crystal	symmetry	system	method	remark	density of states within about 0.4 eV of the Fermi level [states/eV per atom]
Ru7IrSi8	Fmmm	neutral Si vacancy (next to 2 Ir and 6 Ru), 32-atom cell	r²SCAN+SOC	doubtful	0.168
Hf2InTe4	P2/m	neutral In-on-Hf antisite (site 2 of 2), 28-atom cell	HSE	-	0.261
SnCu2Te3	Cm	-	DFT-LDA	-	0.214
Co4InSe8	F-43m	-	HSE	-	0.329
AlPtHf	P-62c	neutral missing aluminum atom, 36 atoms per supercell	HSE	-	0.355
WRaF6	R-3m	-	GGA-PBEsol	doubtful: it relaxed to a cell whose proportions differ from the given one's by over 8%	1.048
Cu2La2O5	Pbam	-	OFR2	-	0.248
SnGaAg14	Amm2	-	GGA-PBEsol	-	0.282
AlRh5	Cmmm	indium on the aluminum site, 1 out of 6	r²SCAN	-	1.094
CuMoNb2	P4/mmm	-	WC	-	0.765
CaAgZn4	F-43m	Zr substituting for Ca, 1 in 4	GGA-PBEsol	-	0.439
NbTe5	Cmcm	-	SCAN+rVV10	-	0.458